Calculated properties

Formula & Symmetry & Case & Functional & Result & measured \\
\hline
SrCaHf2O6 & I-42m & - & r2SCAN+rVV10 & hole mass (harmonic mean over directions) 1.088 m_e & - \\
hexagonal cadmium selenide & - & -1.2% strain applied along the [1$\bar{1}$00] axis & OFR2 & hole mass (harmonic mean over directions) 0.227 m_e; energy relative to the unstrained cell 0.235 meV/atom; uniaxial stress, positive in tension -0.471 GPa & unstrained CdSe (P63mc): hole mass 0.6 m_e \\